Computed values

Crystal; Space group; Theory; Remark; Effective mass of electrons [mₑ]
Cs2ThBr6; Fm-3m; HSE06; -; 1.29
calcium pyrovanadate (Ca2V2O7); C2/m; MVS; doubtful; 2.16
Zn5CdS2SeTe3; Cm; OFR2; -; 0.12
Cd2HgZn3Te6; P31m; LDA; -; 0.06